Task: estimate the GGA-PBEsol result for ZrSe2 (Pca21) (remark: without LO-TO splitting).
Answer: maximum zone-center phonon frequency (no LO-TO splitting) 245 1/cm

Task: estimate the PET-OMat-S (machine-learned potential) result for Pb$_{3}$Sn$_{2}$S$_{2}$Te$_{3}$ (R3m) (remark: without LO-TO splitting).
Answer: maximum zone-center phonon frequency (no LO-TO splitting) 207 1/cm

Task: estimate the GGA-PBEsol result for PbCu$_{3}$O$_{2}$Se$_{2}$ (Fmm2) (remark: without LO-TO splitting).
Answer: maximum zone-center phonon frequency (no LO-TO splitting) 631 1/cm

Q: What does HSE give for RhSn$_{2}$ (Fm$\bar{3}$m) (remark: without LO-TO splitting)?
A: The maximum zone-center phonon frequency (no LO-TO splitting) is 165 1/cm.